According to r2SCAN+rVV10, CeAg2Se3 in P2_1/m has a mean Bader charge (Ag) of 0.34 e, a mean Bader charge (Ce) of 1.81 e and a mean Bader charge (Se) of -0.83 e.

According to r2SCAN+rVV10, Rb4ScPu3S8 in R-3m has a mean Bader charge (Rb) of 0.79 e, a mean Bader charge (Sc) of 1.90 e, a mean Bader charge (Pu) of 1.81 e and a mean Bader charge (S) of -1.32 e.

At the r2SCAN+U level, InCr2VO6 in R3 shows a mean Bader charge (In) of 1.96 e, a mean Bader charge (Cr) of 1.87 e, a mean Bader charge (V) of 1.96 e and a mean Bader charge (O) of -1.28 e.

At the r2SCAN+rVV10 level, C10H4O2S2 in P2_1/c shows a mean Bader charge (C) of 0.10 e, a mean Bader charge (H) of 0.14 e, a mean Bader charge (O) of -1.18 e and a mean Bader charge (S) of 0.38 e.